| crystal | case | theory | remark | ΔE_ads (negative for stable adsorption) [eV] | adsorption energy penalty vs. the clean surface (positive = weaker binding) [eV] |
|---|---|---|---|---|---|
| H2 adsorbed on the Al-terminated (110) face of Al3Ta after preadsorption of 8.6 CH3 species per nm² | simulation cell of 1.4 nm² in the surface plane | optB88-vdW//rev-vdW-DF2 | the same calculation in rev-vdW-DF2 missed its lab check on clean surfaces; the layer has a lower arrangement that the search missed | -0.08 | -0.01 |